Simulation summary

amorphous HfO2 with no terminating surface groups, reaction Ru(tmm)(CO)3 → RuC7H6O3* (in which its C bonds to the surface's O; Ru(tmm)(CO)3 = tricarbonyl(trimethylenemethane)ruthenium), 1.19 nm² cell by optB88-vdW//r2SCAN+rVV10 (remark: r2SCAN+rVV10 missed its lab check on barriers; one patch of a glass that a learned potential made) -> transition-state energy referenced to the reactants at infinite separation -0.81 eV
clean W(110) surface, reaction Hf(NO3)4 → HfN4O12* (with its ring open) at a full inhibitor layer of aniline (bound by aniline → C6H6N* + ½ H2; 2.7 per nm²), 1.48 nm² cell by rev-vdW-DF2//r2SCAN+rVV10 (remark: not checked against measurements; from a constrained structure, not a true saddle; the inhibitors move aside, over an unknown barrier) -> transition-state energy referenced to the reactants at infinite separation -2.38 eV
model Ru native oxide: disordered RuO2 overlayer on Ru(0001), 3.8 OH per nm², reaction Ru(EtCp)2 → C14H17Ru* + H* (by C-H scission; Ru(EtCp)2 = bis(ethylcyclopentadienyl)ruthenium) at a full inhibitor layer of bis(dimethylamino)dimethylsilane (bound by SiMe2(NMe2)2 + H* → SiC4H12N* + C2H7N; 1.9 per nm²), less one molecule per cell,, 1.57 nm² cell by rev-vdW-DF2//r2SCAN+rVV10 (remark: not checked against measurements; an unconfirmed saddle; its electronic state is in doubt; one patch of a glass that a learned potential made) -> transition-state energy referenced to the reactants at infinite separation 0.49 eV, activation energy Ea referenced to the adsorbed state 1.33 eV, increase in TS energy caused by the inhibitor, relative to the uninhibited surface, each at its best site 0.68 eV
bare Cu(111), reaction CoCp(CO)2 → Co(CO)2* + C5H5* (CoCp(CO)2 = dicarbonyl(cyclopentadienyl)cobalt) at a full inhibitor layer of butanethiol (bound by BuSH → C4H9S* + ½ H2; 6.1 per nm²), 1.48 nm² cell by r2SCAN+rVV10 (remark: not checked against measurements; a structure isn't fully relaxed; from a constrained structure, not a true saddle; the inhibitors move aside, over an unknown barrier) -> transition-state energy referenced to the reactants at infinite separation 5.86 eV, activation energy Ea referenced to the adsorbed state 6.23 eV, increase in TS energy caused by the inhibitor, relative to the uninhibited surface, each at its best site 6.60 eV
bare (100) face of TiN, reaction Ru(tmm)(CO)3 → Ru(tmm)(CO)2* + CO* (Ru(tmm)(CO)3 = tricarbonyl(trimethylenemethane)ruthenium) at a full inhibitor layer of butanoic acid (bound by nPrCOOH → C4H7O2* + ½ H2; 5.6 per nm²), 1.78 nm² cell by r2SCAN+rVV10 (remark: not checked against measurements; from a constrained structure, not a true saddle) -> transition-state energy referenced to the reactants at infinite separation 4.23 eV, increase in TS energy caused by the inhibitor, relative to the uninhibited surface, each at its best site 5.00 eV
clean Ru(0001) surface, reaction Ru(tmm)(CO)3 → C7H5O3Ru* + H* (by C-H scission; Ru(tmm)(CO)3 = tricarbonyl(trimethylenemethane)ruthenium) at a full inhibitor layer of octylphosphonic acid (bound by OctPO3H2 → PC8H18O3* + ½ H2; 5.7 per nm²), 1.57 nm² cell by rev-vdW-DF2//r2SCAN+rVV10 (remark: not checked against measurements; an inhibitor lifts off the surface, over an unknown barrier; from a constrained structure, not a true saddle; includes a rearrangement of the surface; the inhibitors move aside, over an unknown barrier) -> transition-state energy referenced to the reactants at infinite separation 8.38 eV, activation energy Ea referenced to the adsorbed state 8.68 eV, increase in TS energy caused by the inhibitor, relative to the uninhibited surface, each at its best site 11.42 eV
amorphous Al2O3 with 7.2 OH per nm², reaction Mo(CO)6 → Mo(CO)5* + CO at a full inhibitor layer of octylphosphonic acid (bound by OctPO3H2 → OctPO3H2*; 4.5 per nm²), 1.11 nm² cell by optB88-vdW//r2SCAN+rVV10 (remark: not checked against measurements; a structure isn't fully relaxed; from a constrained structure, not a true saddle; one patch of a glass that a learned potential made; the reference layer relaxed to a lower form; the slab has a lower form) -> transition-state energy referenced to the reactants at infinite separation 6.24 eV, activation energy Ea referenced to the adsorbed state 6.92 eV
amorphous SiO2 with 4.1 OH/nm², reaction O-H* + Ir(acac)3 → O-Ir(acac)2* + Hacac (Ir(acac)3 = tris(acetylacetonato)iridium) at a full inhibitor layer of (dimethylamino)trimethylsilane (bound by SiMe3(NMe2) + H* → SiC3H9* + C2H7N; 2.8 per nm²), less one molecule per cell,, 1.45 nm² cell by rev-vdW-DF2//r2SCAN+rVV10 (remark: not checked against measurements; from a constrained structure, not a true saddle; one patch of a glass that a learned potential made; the slab has a lower form; the top may be a constrained point on the way into the layer) -> transition-state energy referenced to the reactants at infinite separation 0.92 eV
amorphous Si3N4 with 4.3 NH2 and 4.3 NH per nm², reaction [C2H4S2]H* + Hf(NMe2)4 → [C2H4S2]Hf(NMe2)3* + HNMe2 (Hf(NMe2)4 = tetrakis(dimethylamido)hafnium) at a full inhibitor layer of 1,2-ethanedithiol (bound by ethanedithiol + NH2* → C2H5S2* + NH3; 3.4 per nm²), 1.16 nm² cell by r2SCAN+rVV10 (remark: not checked against measurements; its edge-sharing tetrahedra may be unusually reactive; one patch of a glass that a learned potential made; the reference layer relaxed to a lower form; the slab has a lower form; the top may be a constrained point on the way into the layer) -> transition-state energy referenced to the reactants at infinite separation -0.67 eV, activation energy Ea referenced to the adsorbed state 0.15 eV
Si0.5Ge0.5(100) terminated with OH on the Si atom and H on the Ge atom of every dimer, on alternate sides of the row, reaction O-H* + MoCl5 → O-MoCl4* + HCl at a full inhibitor layer of (dimethylamino)trimethylsilane (bound by SiMe3(NMe2) + H* → SiC3H9* + C2H7N; 3.3 per nm²), less one molecule per cell,, 1.22 nm² cell by rev-vdW-DF2//r2SCAN+rVV10 (remark: not checked against measurements; an electron may have moved between the precursor and the surface; one random arrangement of the alloy) -> transition-state energy referenced to the reactants at infinite separation -0.04 eV, activation energy Ea referenced to the adsorbed state 0.96 eV, increase in TS energy caused by the inhibitor, relative to the uninhibited surface, each at its best site 0.76 eV